InGaZnO$_{4}$ in a low-density amorphous state at 5.24 g/cm³, Zn atom (bonded to 3 O; to 4 O without the defect; 2.62 Å from the defect) at an O vacancy holding two H (charge +2; as one H on metal and a hydroxyl; the missing O was bonded to 2 Ga and 2 Zn; nearest metals Ga at 1.8 Å, Ga at 1.9 Å, Zn at 2.6 Å, Zn at 3.4 Å and Zn at 3.6 Å) by HSE06 on r2SCAN geometries (remark: such values missed their lab check; a learned potential made the glass; includes a lasting rearrangement of the glass) => ⁶⁷Zn NQCC (C_Q) 54.6 MHz